At the r2SCAN meta-GGA level, the Bi3GaO6 (130) surface (Cmc21) (O-terminated, with Bi2O beneath) shows an outward relaxation of surface O atoms relative to the slab center of 0.14 Å. According to r2SCAN meta-GGA, the Zr3Al4C6 (10-17) surface (R-3m) (Al-terminated, with C and C beneath) has an outward relaxation of surface Al atoms relative to the slab center of -0.24 Å. According to r2SCAN meta-GGA, the La4N2Se2S (001) surface (C2/m) (Se-terminated, with La beneath) has an outward relaxation of surface Se atoms relative to the slab center of -0.30 Å. At the r2SCAN meta-GGA level, the B-type aluminium metaphosphate (010) surface (P21/c) (O-terminated, with PO3 beneath) shows an outward relaxation of surface O atoms relative to the slab center of 0.14 Å.